- Ag–Hf pair (neutral atoms, isolated), lowest-energy state found, with respect to the isolated atoms: scalar-relativistic Hartree-Fock (remark: not checked against measurements) interaction energy (0.4 Å apart) 7621.0 eV, interaction energy (0.45 Å apart) 5269.5 eV, interaction energy (0.5 Å apart) 3706.1 eV, interaction energy (0.6 Å apart) 1982.8 eV, interaction energy (0.7 Å apart) 1130.9 eV, interaction energy (0.8 Å apart) 660.3 eV
- low quartz (SiO₂), F–H complex (F(O)–Hᵢ), charge +1, spin 1/2, about C1 symmetry, nucleus: O with 2 Si at 1.57 to 1.62 Å, 2.25 Å from the atom with the most spin: r²SCAN on HSE06 geometries (remark: this charge is never the stable one) quadrupole coupling eQVzz/h of ¹⁷O -5.55 MHz, net spin on the atom (in its Voronoi cell) 0.058 electrons
- the aqueous equilibrium [In(H2O)6]³⁺ + CH3S⁻ ⇌ [In(CH3S)(H2O)5]²⁺ + H2O, ligand, in any protonation state: methanethiolate: ωB97M-V/SMD//B3LYP-D4 with 12 explicit outer waters (remark: this method missed its lab check; the method's mean absolute error on like measurements is 1.8 log units; a structure keeps a stray imaginary mode) log10 of the binding constant at 25 °C 11.4, standard Gibbs energy of reaction at 25 °C -65.2 kJ/mol
- reaction NbH2Cp2* → NbH2(Cp)* + (Cp)* on Si-terminated NbSi2(10-12): harmonic transition-state theory on rev-vdW-DF2 (remark: this method missed its lab check on barriers; a much lower path may exist; the saddle is mainly another motion than the bond's breaking) log10 of the forward rate constant in s⁻¹ (200 °C) -6.4, log10 of the forward rate constant in s⁻¹ (300 °C) -3.0, log10 of the forward rate constant in s⁻¹ (400 °C) -0.7
- gas-phase electron-impact dissociative ionization e + WSF₄ → WSF₃⁺ + F + 2e: ωB97M-V//ωB97X-D3(BJ) (remark: not checked against measurements) thermochemical threshold energy at 0 K 13.41 eV
- gaseous MoF4Cl, name: chlorotetrafluoromolybdenum: ωB97X-D3(BJ) zero-point energy 0.293 eV, lowest harmonic wavenumber 104 cm-1, highest harmonic wavenumber 752 cm-1
- amorphous In-Zn-O with In:Zn = 1:3, Zn atom (bonded to 4 O; 3.67 Å from the defect) at interstitial H (charge -1; as H on metal; nearest metals Zn at 1.7 Å, In at 1.9 Å, Zn at 2.6 Å, Zn at 2.8 Å and Zn at 3.2 Å): DFT (r2SCAN) (remark: not checked against measurements; a learned potential made the glass; usually not the lowest form at this charge; without the cell's charged background, about 0.2 eV higher per unit of positive charge; with the core hole its sign may differ) initial-state Zn 1s binding-energy shift (relative to its element's mean in the defect-free film) -0.38 eV, initial-state Zn 1s binding-energy shift (relative to the same atom without the defect) 0.00 eV
- amorphous phase of In-Ga-Zn-O with 3:1:2 cation stoichiometry, Zn atom (bonded to 4 O; 2.35 Å from the defect) at interstitial H (charge +1; as a hydroxyl; nearest metals Zn at 2.3 Å, Zn at 2.3 Å, Zn at 2.5 Å, In at 2.6 Å and In at 2.7 Å): LAK on r²SCAN geometries (remark: such values missed their lab check; a learned potential made the glass; the sign means little, as η is near 1) quadrupole coupling C_Q of ⁶⁷Zn -23.6 MHz
- bare Co(0001), reaction Ru(EtCp)2 → C14H17Ru* + H* (by C-H scission; Ru(EtCp)2 = bis(ethylcyclopentadienyl)ruthenium) at a full inhibitor layer of ethanol (bound by EtOH → C2H5O* + ½ H2; 5.4 per nm²), less one molecule per cell,, 1.47 nm² cell: rev-vdW-DF2//r²SCAN+rVV10 (remark: not checked against measurements; an unconfirmed saddle; the reference layer relaxed to a lower form) transition-state energy (relative to the separated reactants) 0.91 eV, activation barrier (from the adsorbed state) 1.38 eV, shift of the transition-state energy by the inhibitor (inhibited less uninhibited surface, each at its best site) 1.30 eV
- bond cleavage in CH₃O* yielding HCHO* and H* on the Mo/N-terminated (001) facet of β-phase Mo₂N: harmonic transition-state theory on RPBE//rev-vdW-DF2 log10 of the forward rate constant in s⁻¹ (200 °C) 3.7, log10 of the forward rate constant in s⁻¹ (300 °C) 5.2, log10 of the forward rate constant in s⁻¹ (400 °C) 6.2, log10 of the backward rate constant in s⁻¹ (300 °C, per site at unit coverages) 4.9
- fluorinated β-Ga2O3(010), with 11.6 F per nm², reaction Ga* + 3 F* + 3 iPrOH(g) → Ga vacancy + Ga(OiPr)3(g) + 3 HF(g) at a top Ga atom (originally bonded to 3 F and 2 O), 1.37 nm² cell: rev-vdW-DF2//r²SCAN+rVV10 (remark: r2SCAN+rVV10 missed its lab check on which materials etch; the surface is metastable, as it has a lower form) overall reaction energy per atom removed 4.58 eV
- amorphous In-Ga-Zn oxide (In:Ga:Zn = 4:2:3), O atom (bonded to 1 In, 1 Ga and 1 Zn; 3.47 Å from the defect) at interstitial H (charge +1; as a hydroxyl; nearest metals Zn at 2.5 Å, In at 2.6 Å, In at 2.9 Å, In at 3.1 Å and Ga at 3.2 Å): HSE06 on r²SCAN geometries (remark: such values missed their lab check; a learned potential made the glass) quadrupole coupling C_Q of ¹⁷O 4.84 MHz
- gas-phase formation of GeH₃NHNH₂ and H₂ from GeH₄ and N₂H₄ by protonolysis: ωB97X-D3(BJ) Ge-N distance (new bond in the first product) 1.84 Å, Ge-N Mayer bond order (new bond in the first product) 1.03, Hirshfeld charge on the Ge in the first product 0.33 e, H-H distance (new bond in the second product) 0.76 Å, H-H Mayer bond order (new bond in the second product) 1.00
- gaseous SiMe2Ph⁻, singlet, anion of: dimethyl(phenyl)silicon: ωB97X-D3(BJ) shortest Si-C distance (center to ligand) 1.936 Å, longest Si-C distance (center to ligand) 1.946 Å, smallest C-Si-C angle 98 degrees, largest C-Si-C angle 100 degrees
- fluorinated monoclinic ZrO2(-111), with 18.0 F per nm², reaction ZrBr2* + F* + SiBr4(g) → ZrBr3* + SiFBr3(g) at a top Zr atom (originally bonded to already come out onto the surface, 6.4 Å from its site, and has 6 F), in a rebuilt form of the surface, 1.33 nm² cell: rev-vdW-DF2//r²SCAN+rVV10 (remark: not checked against measurements; a state may be metastable; the surface has many rebuilt forms, and lower ones may exist; the surface is metastable, as it has a lower form) reaction energy of the ligand's uptake -0.22 eV
- beta-Si₃N₄, C interstitial defect, M_tot = 1 μ_B at q = -1, M_tot = 0 μ_B at q = -2, metastable state at q = -1: DFT (r2SCAN) (remark: other motions may carry the capture; such barriers missed their lab check, and real ones can be far lower) Marcus capture barrier (electron capture at charge -1) 0.28 eV